amorphous Ga2O3, Ga atom (with a share of the trapped electrons; neighbours O at 1.94, 1.96, 2.02 and 2.02 Å; nearest metal Ga at 2.42 Å; 3.49 Å from the defect) at an O vacancy holding one H (charge -1; as H on metal; the missing O was bonded to 3 Ga; nearest metals Ga at 1.9 Å, Ga at 2.0 Å, Ga at 2.2 Å, Ga at 3.0 Å and Ga at 3.2 Å); r2SCAN meta-GGA (remark: a learned potential made the glass; metals trap two of the electrons); number of s electrons gained within the atom's sphere on introducing the defect 0.13
isolated Fe adatom on the bare TiC(100) surface, no reaction with the surface; RPBE (remark: the same calculation in r2SCAN+rVV10 missed its lab check); adatom adsorption energy vs. free atom, sign chosen so that positive means bound 2.60 eV
pre-reaction complex of the gas-phase ligand exchange Mo(CH2CHCH2)4 + AlH3 → MoH(CH2CHCH2)3 + AlH2(CH2CHCH2), total electron spin 0; r²SCAN-D4//ωB97X-D3(BJ) (remark: not checked against measurements); H − H(separated reactants) at 298 K -43.2 kJ/mol
a-GaZnO (Ga:Zn = 1:2), O atom (bonded to 1 Ga and 3 Zn; 3.20 Å from the defect) at interstitial H (charge +1; as a hydroxyl; nearest metals Ga at 2.5 Å, Zn at 2.6 Å, Zn at 2.7 Å, Ga at 2.8 Å and Zn at 3.0 Å); HSE06 on r²SCAN geometries (remark: such values missed their lab check; a learned potential made the glass; includes a lasting rearrangement of the glass); ¹⁷O C_Q -2.71 MHz
clean β-Si3N4(0001) surface, C atom (in C6H17N2Si; bonded to 3 H and N; C-N 1.49 Å) of reacted SiMe2(NMe2)2 (split into C6H17N2Si (on N and Si) and H (on N)), adsorbed at an areal density of 0.67/nm²; r²SCAN ΔSCF on r²SCAN+rVV10 geometries (remark: its lab check passed, but had no case like this; the surface is metastable, as it has a lower form; other products may be lower); binding energy E_b of the carbon 1s level with respect to the vacuum level of the surface without adsorbates (calibrated to one measured line) 290.67 eV
Q³ α-cristobalite SiO2(101) surface (4.9 SiOH nm⁻²), band of the Si-O stretch of OH bonded to Si (mixed with the bend of OH bonded to Si; motion of the slab's own bonds; 5 modes per cell) at the reacting site before the step O-H* + SiH3(NiPr2) → O-SiH3* + HNiPr2, 1.6 nm² surface cell; r²SCAN+rVV10 (remark: such values missed their lab check in r2SCAN+rVV10); ν̃_harm of the band's lowest-wavenumber component 891 1/cm; highest harmonic frequency in the band 957 1/cm
Ni (space group No. 225), tensile axis ∥ [111], all other σ_ij = 0; RPBE (remark: not checked against measurements; in PBEsol an instability sets in before the peak); critical engineering strain ε_c at peak tensile stress 25 %
zinc-blende InP (space group F-43m), Mg on In's site next to P on In's site, charge 0, spin 1/2, about C1 symmetry, nucleus: In with 4 P at 2.54 to 2.61 Å, 6.46 Å from the atom with the most spin; DD-PBE0 on HSE06 geometries; N↑ − N↓ in the atom's Voronoi cell 0.020 electrons